Simulation summary

When a boron vacancy in LiGeBO4 (I-4, no. 82) is calculated with r2SCAN with HSE06 band edges (remark: further charges may be stable), the ZPL position for electron capture by a center of charge 0 is 4.03 eV, the relaxation energy E_rel (electron capture, initial charge 0) is 1.96 eV, the avg. phonon energy (e⁻ capture at q = 0) is 59 meV, the classical barrier for nonradiative electron capture in the 0 charge state is 0.55 eV, the E_em (radiative e⁻ capture, initial charge 0) is 2.07 eV and the spectral width of the emission at T = 300 K (e⁻ capture, initial q = 0) is 0.89 eV.
When the (110) surface of YRu4B4 (I41/acd) (ending in Y over RuB and, on the other side, ending in RuB over B) is calculated with DFT-r2SCAN, the surface energy γ̄ (mean of top and bottom surfaces) is 2.64 J/m2 and the average tensile surface stress (τ_11 + τ_22)/2 is 2.6 N/m.
We ran r2SCAN+rVV10 on MnPS3 (P-31m) and found that its d_NN(P–S) is 2.03 Å and its d_NN(Mn–S) is 2.60 Å.
We ran DFT-r2SCAN on K2Cu3(SeO3)4(001) surface (P-1, no. 2) (outermost layer Se, subsurface 2 O) and found that its surface energy σ is 0.1 J/m2.
We ran r2SCAN+rVV10 with HSE06 band edges on Mg4TeSe2S (P-4m2, no. 115) and found that its p-type limit of E_F − E_V is 0.10 eV and its depth of the n-type pinning level below E_C is -0.53 eV.
When a neutral tin vacancy in 2H-tin disulfide (P-3m1, no. 164) (Sn-rich conditions) is calculated with r2SCAN+rVV10, the net moment change is 0.0 μB.
When Ca on Ga's site in wurtzite GaN (P63mc) is calculated with DFT-HSE06 (remark: further charges may be stable), the ZPL position for electron capture by a center of charge 0 is 2.71 eV, the relaxation energy E_rel (electron capture, initial charge 0) is 0.54 eV, the avg. phonon energy (e⁻ capture at q = 0) is 57 meV, the lower-bound estimate of the Huang–Rhys parameter S for electron trapping in charge state 0 is 9.6, the classical barrier for nonradiative electron capture in the 0 charge state is 2.15 eV and the E_em (radiative e⁻ capture, initial charge 0) is 2.17 eV.
We ran r2SCAN with HSE06 band edges on a substitutional nitrogen impurity at the oxygen site in ZnV2O6 (zinc metavanadate) (Pbcn, no. 60) (8d: 0.08, 0.12, 0.6) (remark: further charges may be stable) and found that its (3+/-) charge transition level above the VBM is 1.80 eV and its (3+/-) charge transition level below the CBM is 1.70 eV.
When a neutral manganese vacancy in MnAl12 (Im-3, no. 204) (Mn-rich conditions) is calculated with DFT-r2SCAN, the defect formation energy is 2.6 eV.
When Zn2PN3(110) surface (Cmc21, no. 36) (outermost layer a half-occupied layer of Zn, subsurface N, from the bulk band edges) is calculated with DFT-HSE06, the ionisation energy is 6.4 eV.
When Mg vacancy in CaMg3GeN4 (Cm) (site 2a at 0.79 0 0.15) is calculated with r2SCAN with HSE06 band edges, the ZPL position for electron capture by a center of charge -1 is 1.18 eV, the relaxation energy E_rel (electron capture, initial charge -1) is 0.52 eV, the avg. phonon energy (e⁻ capture at q = -1) is 57 meV, the lower-bound estimate of the Huang–Rhys parameter S for electron trapping in charge state -1 is 9.0, the classical barrier for nonradiative electron capture in the -1 charge state is 0.22 eV and the E_em (radiative e⁻ capture, initial charge -1) is 0.67 eV.
We ran r2SCAN with HSE06 band edges on tantalum on the strontium site in SrTaF7 (P21/m, no. 11) (at the allowed chemical potentials that minimize its formation energy) (remark: further charges may be stable) and found that its formation energy in the +4 charge state with the Fermi level at the valence band maximum is -14.11 eV, its formation energy in the +3 charge state with the Fermi level at the valence band maximum is -14.56 eV, its formation energy in the +2 charge state with the Fermi level at the valence band maximum is -9.32 eV and its formation energy in the +1 charge state with the Fermi level at the valence band maximum is -3.12 eV.
We ran r2SCAN+rVV10 on the (001) surface of CrO2F2 (chromyl fluoride) (P21/c, no. 14) (outermost layer F, subsurface O, from the bulk band edges) and found that its electron affinity is 6.3 eV.
We ran r2SCAN+rVV10 on Sn4Se3S2(20-1) surface (C2/m, no. 12) (outermost layer S, subsurface Sn) and found that its work function is 4.9 eV.
When a statistically disordered mixed crystal of Mn0.5V0.5O2 (Pnma, no. 62) is calculated with DFT-HSE06, the theoretical E_gap is 1.9 eV.
We ran r2SCAN+rVV10 on Bi3Te4(01-12) surface (R-3m, no. 166) (outermost layer Te, subsurface Te and Bi) and found that its directionally averaged tensile surface stress is 0.4 N/m.